Calculated properties

| Compound | Case | Functional | Remark | Activation barrier relative to the adsorbed reactant [eV] |
|---|---|---|---|---|
| SiI<sub>2</sub>N(C(CH<sub>3</sub>)(NCH<sub>3</sub>))(CH<sub>3</sub>)* → Me-amd* + SiI<sub>2</sub>* on Si-terminated RhSi(011) (MnP-type, b < a < c) | Me-amd: N,N'-dimethylacetamidinate | rev-vdW-DF2 | this method missed its lab check | 0.58 |
| CH<sub>2</sub>C(a) → CH<sub>2</sub>(a) + C(a) on the Si-terminated (111) face of the C54 polymorph of TiSi<sub>2</sub> | - | RPBE//rev-vdW-DF2 | - | 1.29 |